Simulation summary

DFT-r2SCAN run on Sc2AuIn [P4/mmm], at 1 GPa finished: unit cell dimension a = 3.356 angstrom, lattice constant c = 7.345 angstrom, ρ = 8.065 g/cm3, average nearest-neighbor distance = 2.959 angstrom, minimum distance from Sc to its nearest neighbors = 2.916 angstrom, longest Sc–neighbour distance in the first coordination sphere = 3.389 angstrom
DFT-r2SCAN run on Pd2YLaO5 [Pm, No. 6] finished: mean electronic dielectric constant ε∞ = 6.568, direction-averaged n(0) = 2.563
DFT-r2SCAN run on BiSc6Sb2S3 [C2/m, No. 12] finished: ρ = 5.267 g/cm3, average nearest-neighbor distance = 2.707 angstrom, unit cell dimension a = 6.736 angstrom, b lattice parameter = 11.67 angstrom, lattice constant c = 6.941 angstrom, lattice parameter β (conventional cell) = 108.9 deg
PET-OMat-S (machine-learned potential) run on CuPdCaP2 [I-4m2, No. 119] finished: C44 = 52.48 GPa, VRH Poisson's ratio = 0.308, vL (polycrystal) = 5.341 km s⁻¹, polycrystalline transverse sound velocity = 2.811 km s⁻¹, elastic Debye temperature θD = 368.6 K
PET-OMat-S (machine-learned potential) run on Sc2TeSeH2 [P-6m2, No. 187] finished: bulk elastic modulus = 77 GPa
SevenNet-l3i5 (machine-learned potential) run on AlCu2Ta [P4/mmm, No. 123] finished: G_VRH = 49.94 GPa, E_Hill = 135.3 GPa, C11 = 237.3 GPa, C12 = 127.5 GPa, C13 = 128.4 GPa, C33 = 172.9 GPa
PBEsol+SOC run on MnSbO2I [P21/m, No. 11], with the lattice vectors of CdSbO2I finished: largest local spin magnetic moment μ_spin = 4.437 μB, maximum absolute site-resolved orbital moment m_orb = 0.003 μB
PET-OMat-S (machine-learned potential) run on Ni2Fe3MnGe2 [Fmmm, No. 69] (remark: without LO-TO splitting) finished: highest phonon wavenumber at q = 0 (without LO–TO splitting) = 295 cm-1
DFT (LDA) run on In2BSb3 [I-4m2] finished: mean atomic volume = 27 Å³/atom
r2SCAN+SOC run on TaWB [Cmcm] finished: formation energy per atom = -0.6 eV per atom
DFT-r2SCAN run on TaNb2MoP4 [P3m1] finished: density of states within about 0.2 eV of the Fermi energy = 0.326 states/eV per atom
DFT (LDA) run on Ni7Mn [Fm-3m, No. 225] finished: formation energy per atom = 0.0 eV per atom
DFT-HSE06 run on NiTaSi [F-43m, No. 216], (001) in-plane biaxial strain of +2% finished: wavenumber of the lowest-lying optical phonon at the Brillouin zone centre (negative if imaginary) = 224.3 cm-1
DFT-r2SCAN run on NbZr4ScSi4 [P4/m, No. 83] finished: electron-phonon resistivity at 300 K = 53 μΩ-cm
r2SCAN+D3(BJ) run on SnZrS4 [P-3m1, No. 164], 2/2 superlattice finished: mean atomic volume = 23 Å³/atom
GFN1-xTB (tight binding) run on ordered InP0.75Sb0.25 [R3m, No. 160], with the lattice vectors of In4As3Sb (remark: without LO-TO splitting) finished: highest phonon wavenumber at q = 0 (without LO–TO splitting) = 312 cm-1
r2SCAN+D3(BJ) run on β-InSe [P63/mmc], +2% uniaxial strain along [1-100] finished: wavenumber of the lowest-lying optical phonon at the Brillouin zone centre (negative if imaginary) = 15.88 cm-1
PBEsol+DMFT run on CuSnSeS2 [C2/m] finished: highest long-lived on-site d-electron moment in the paramagnetic (PM) phase = 0.047 μB, maximum instantaneous local moment of a d shell = 0.465 μB, m*/m_band = 1.021
DFT-PBEsol run on RbNa2F3 [Immm] finished: mean atomic volume = 16 Å³/atom
DFT-HSE06 run on ordered In0.25Al0.75P [Pmm2, No. 25], with the lattice vectors of InAl3As4 finished: average nearest-neighbor distance = 2.475 angstrom, ⟨dNN⟩ (P site, 4-fold coordination) = 2.506 angstrom
HSEsol run on Cd3HgZn2Te5Se [Cm] finished: mean atomic volume = 31 Å³/atom
DFT-PBEsol run on Bi2Ba2O2S3 [C2/m, No. 12] finished: electron band mass = 0.41 m_e
DFT-PBEsol run on Zn2MnBa2P2O2 [I4/mmm, No. 139], with the lattice vectors of Ba2MnZn2As2O2 (remark: without LO-TO splitting) finished: highest phonon wavenumber at q = 0 (without LO–TO splitting) = 374 cm-1
vdW-DF-cx run on TiV2S3Se3 [P3m1] finished: density of states within about 0.2 eV of the Fermi energy = 0.456 states/eV per atom, electron spin polarization in an energy window around EF = 12.47 %, largest local spin magnetic moment μ_spin = 0.873 μB